Computed values

Compound, Space group, System, Functional, Remark, E_f [eV]
CuPt-ordered In0.5Ga0.5As, R3m, "neutral antisite In on the Ga sublattice (In_{Ga}), 28-atom cell, chemical potentials of the pure elements", DFT-PBE, -, 0.12
ScGa3O6, Cm, "neutral vacant Ga site (Vac_{Ga}) (site 1 of 3), 30-atom cell, chemical potentials of the pure elements", DFT-PBE, -, 8.34
Co3NiSi8, I4/mmm, "neutral Ni self-interstitial (Ni_{i}), 24-atom cell, chemical potentials of the pure elements", DFT (LDA), -, -0.01
2H-WSe2, -, "neutral vacant W site (Vac_{W}), 24-atom simulation cell, Se-rich chemical potentials", PET-OMat-S (machine-learned potential), doubtful: it includes the strain energy of another functional's geometry, 2.55
Rb2Hf2O5, P4/mmm, "neutral O vacancy (6-fold site), 36-atom cell, from the pure elements", AM05, doubtful: it includes the strain energy of another functional's geometry, 6.54
Li2MnF6, P42/mnm, "neutral vacant Li site (Vac_{Li}), 36-atom cell, chemical potentials of the pure elements", DFT-PBEsol, -, 6.11
Sr4Bi3, I-43d, "neutral Bi vacancy, 28-atom cell, Bi-rich", PET-OMat-S (machine-learned potential), -, 0.57
TiCo2NiSi5, Imm2, "neutral vacant Si site (Vac_{Si}) (next to 3 Co, 1 Ni and 6 Si), 36-atom cell, chemical potentials of the pure elements", PET-OMAD-S (machine-learned potential), -, 2.60
Cd2HgS3, P3m1, "neutral antisite Hg on the S sublattice (Hg_{S}) (site 1 of 6), 36-atom cell, chemical potentials of the pure elements", PET-OMat-S (machine-learned potential), -, 1.61
BeCo, Pm-3m, "neutral antisite Be on the Co sublattice (Be_{Co}), 32-atom simulation cell, Co-rich chemical potentials", PET-OMat-S (machine-learned potential), -, 0.49
Be2YNbSi2, P-3m1, "neutral vacant Be site (Vac_{Be}), 24-atom cell, chemical potentials of the pure elements", DFT (r2SCAN), -, 0.77
BiTaS4, Cm, "neutral vacant Ta site (Vac_{Ta}), 36-atom cell, chemical potentials of the pure elements", PET-MAD-S 1.6 (machine-learned potential), doubtful: it includes the strain energy of another functional's geometry, 4.67
NaBeSb, P63/mmc, "neutral antisite Sb on the Be sublattice (Sb_{Be}), -1.6% biaxial (0001) strain, 24-atom supercell, elemental reference states", DFT (LDA), doubtful: it includes the strain energy of another functional's geometry, 1.37
TaSSe, P3m1, "neutral vacant Se site (Vac_{Se}) (site 4 of 4), 36-atom cell, chemical potentials of the pure elements", PET-OMat-S (machine-learned potential), doubtful: it includes the strain energy of another functional's geometry, 2.61
ordered Ge0.25Si0.75, P21/m, "neutral H in an interstitial position (H_{i}), 32-atom simulation cell, Ge-rich chemical potentials", DFT (LDA), doubtful: it includes the strain energy of another functional's geometry, 0.99
YScTa2O8, P2, "neutral antisite Y on the Ta sublattice (Y_{Ta}) (site 2 of 2), 24-atom cell, chemical potentials of the pure elements", vdW-DF-cx, doubtful: it includes the strain energy of another functional's geometry, 4.10